Calculated properties

* gaseous Zn(Me-amd)2, name: bis(N,N'-dimethylacetamidinato)zinc: binary-encounter-Bethe (BEB) theory on G0W0 levels//ωB97X-D3(BJ) (remark: not checked against measurements) total electron-impact ionization cross section at 50 eV 32.1 Å², total electron-impact ionization cross section at 70 eV 34.3 Å², total electron-impact ionization cross section at 100 eV 33.9 Å², total electron-impact ionization cross section at 200 eV 27.9 Å², total electron-impact ionization cross section at 500 eV 17.0 Å², total electron-impact ionization cross section at 1000 eV 10.5 Å²
* gaseous Nb(OMe), name: methoxoniobium: binary-encounter-Bethe (BEB) theory on G0W0 levels//ωB97X-D3(BJ) (remark: not checked against measurements) total electron-impact ionization cross section at 50 eV 12.0 Å², total electron-impact ionization cross section at 70 eV 12.2 Å², total electron-impact ionization cross section at 100 eV 11.7 Å², total electron-impact ionization cross section at 200 eV 9.12 Å², total electron-impact ionization cross section at 500 eV 5.32 Å², total electron-impact ionization cross section at 1000 eV 3.22 Å²
* gaseous FeCp2, name: bis(cyclopentadienyl)iron: binary-encounter-Bethe (BEB) theory on G0W0 levels//ωB97X-D3(BJ) (remark: not checked against measurements) total electron-impact ionization cross section at 50 eV 27.6 Å², total electron-impact ionization cross section at 70 eV 29.1 Å², total electron-impact ionization cross section at 100 eV 28.5 Å², total electron-impact ionization cross section at 200 eV 23.1 Å², total electron-impact ionization cross section at 500 eV 13.9 Å², total electron-impact ionization cross section at 1000 eV 8.56 Å²
* gaseous Mo(allyl)(CO)2, name: (allyl)dicarbonylmolybdenum: binary-encounter-Bethe (BEB) theory on G0W0 levels//ωB97X-D3(BJ) (remark: not checked against measurements; a ground state's spin is unsure) total electron-impact ionization cross section at 50 eV 20.3 Å², total electron-impact ionization cross section at 70 eV 21.4 Å², total electron-impact ionization cross section at 100 eV 20.9 Å², total electron-impact ionization cross section at 200 eV 16.8 Å², total electron-impact ionization cross section at 500 eV 9.97 Å², total electron-impact ionization cross section at 1000 eV 6.07 Å²
* gaseous La(tBu)Cl2, name: (tert-butyl)dichlorolanthanum: binary-encounter-Bethe (BEB) theory on G0W0 levels//ωB97X-D3(BJ) (remark: not checked against measurements) total electron-impact ionization cross section at 50 eV 24.2 Å², total electron-impact ionization cross section at 70 eV 25.1 Å², total electron-impact ionization cross section at 100 eV 23.9 Å², total electron-impact ionization cross section at 200 eV 18.4 Å², total electron-impact ionization cross section at 500 eV 10.5 Å², total electron-impact ionization cross section at 1000 eV 6.30 Å²
* gaseous Ir(MeCp)(C4H6), name: (butadiene)(methylcyclopentadienyl)iridium: binary-encounter-Bethe (BEB) theory on G0W0 levels//ωB97X-D3(BJ) (remark: not checked against measurements) total electron-impact ionization cross section at 50 eV 33.1 Å², total electron-impact ionization cross section at 70 eV 34.4 Å², total electron-impact ionization cross section at 100 eV 33.0 Å², total electron-impact ionization cross section at 200 eV 25.8 Å², total electron-impact ionization cross section at 500 eV 15.0 Å², total electron-impact ionization cross section at 1000 eV 9.07 Å²
* gaseous Ni(CO)3(PMe3), name: tricarbonyl(trimethylphosphine)nickel: binary-encounter-Bethe (BEB) theory on G0W0 levels//ωB97X-D3(BJ) (remark: not checked against measurements) total electron-impact ionization cross section at 50 eV 23.4 Å², total electron-impact ionization cross section at 70 eV 25.6 Å², total electron-impact ionization cross section at 100 eV 25.9 Å², total electron-impact ionization cross section at 200 eV 22.0 Å², total electron-impact ionization cross section at 500 eV 13.8 Å², total electron-impact ionization cross section at 1000 eV 8.62 Å²
* gaseous Mo(NtBu)2(OH), name: bis(tert-butylimido)(hydroxo)molybdenum: binary-encounter-Bethe (BEB) theory on G0W0 levels//ωB97X-D3(BJ) (remark: not checked against measurements) total electron-impact ionization cross section at 50 eV 33.8 Å², total electron-impact ionization cross section at 70 eV 35.7 Å², total electron-impact ionization cross section at 100 eV 34.8 Å², total electron-impact ionization cross section at 200 eV 27.7 Å², total electron-impact ionization cross section at 500 eV 16.3 Å², total electron-impact ionization cross section at 1000 eV 9.86 Å²
* gaseous BMe(NH3), name: ammine(methyl)boron: binary-encounter-Bethe (BEB) theory on G0W0 levels//ωB97X-D3(BJ) (remark: not checked against measurements) total electron-impact ionization cross section at 50 eV 9.81 Å², total electron-impact ionization cross section at 70 eV 9.95 Å², total electron-impact ionization cross section at 100 eV 9.37 Å², total electron-impact ionization cross section at 200 eV 7.14 Å², total electron-impact ionization cross section at 500 eV 4.08 Å², total electron-impact ionization cross section at 1000 eV 2.44 Å²
* gaseous AlHMe, name: hydrido(methyl)aluminium: binary-encounter-Bethe (BEB) theory on G0W0 levels//ωB97X-D3(BJ) (remark: not checked against measurements) total electron-impact ionization cross section at 50 eV 7.50 Å², total electron-impact ionization cross section at 70 eV 7.44 Å², total electron-impact ionization cross section at 100 eV 6.86 Å², total electron-impact ionization cross section at 200 eV 5.04 Å², total electron-impact ionization cross section at 500 eV 2.79 Å², total electron-impact ionization cross section at 1000 eV 1.65 Å²
* gaseous W(CO)4(PMe3), name: tetracarbonyl(trimethylphosphine)tungsten: binary-encounter-Bethe (BEB) theory on G0W0 levels//ωB97X-D3(BJ) (remark: not checked against measurements) total electron-impact ionization cross section at 50 eV 30.6 Å², total electron-impact ionization cross section at 70 eV 32.5 Å², total electron-impact ionization cross section at 100 eV 31.9 Å², total electron-impact ionization cross section at 200 eV 25.6 Å², total electron-impact ionization cross section at 500 eV 15.2 Å², total electron-impact ionization cross section at 1000 eV 9.29 Å²
* gaseous GeH2(PMe3), name: dihydrido(trimethylphosphine)germanium: binary-encounter-Bethe (BEB) theory on G0W0 levels//ωB97X-D3(BJ) (remark: not checked against measurements) total electron-impact ionization cross section at 50 eV 18.5 Å², total electron-impact ionization cross section at 70 eV 18.7 Å², total electron-impact ionization cross section at 100 eV 17.5 Å², total electron-impact ionization cross section at 200 eV 13.1 Å², total electron-impact ionization cross section at 500 eV 7.35 Å², total electron-impact ionization cross section at 1000 eV 4.37 Å²
* gaseous Ti(NEtMe)3, name: tris(ethylmethylamido)titanium: binary-encounter-Bethe (BEB) theory on G0W0 levels//ωB97X-D3(BJ) (remark: not checked against measurements) total electron-impact ionization cross section at 50 eV 38.2 Å², total electron-impact ionization cross section at 70 eV 40.1 Å², total electron-impact ionization cross section at 100 eV 38.9 Å², total electron-impact ionization cross section at 200 eV 30.8 Å², total electron-impact ionization cross section at 500 eV 18.0 Å², total electron-impact ionization cross section at 1000 eV 10.9 Å²
* gaseous IrCp(vtms)(CO), name: carbonyl(cyclopentadienyl)(vinyltrimethylsilane)iridium: binary-encounter-Bethe (BEB) theory on Hartree-Fock orbitals with an ωB97M-V threshold (remark: not checked against measurements) total electron-impact ionization cross section at 50 eV 33.0 Å², total electron-impact ionization cross section at 70 eV 35.0 Å², total electron-impact ionization cross section at 100 eV 34.3 Å², total electron-impact ionization cross section at 200 eV 27.3 Å², total electron-impact ionization cross section at 500 eV 16.1 Å², total electron-impact ionization cross section at 1000 eV 9.79 Å²